RhF6(ads) → RhF5(ads) + F(ads) on Rh(111) at a CO precoverage of 7.9 nm⁻², 1.01 nm² cell | rev-vdW-DF2 | breaking Rh-F bond distance at the TS 2.78 angstrom | magnitude of the TS imaginary frequency with the slab atoms held fixed 74 cm-1 | net atomic Bader charges summed over the adsorbate in the transition state -1.44 e | zero-point energy contribution to the forward activation barrier -0.03 eV